First-principles data

Within r²SCANh, of the electrons alone, at long wavelengths, WSiO5 (C2/c) is found to have a double refraction of 0.356 and a refractive index of 2.038.
AlVO₄ (Cmcm) was studied in r²SCAN+U, where its net magnetization equals 0.00 μ_B/atom.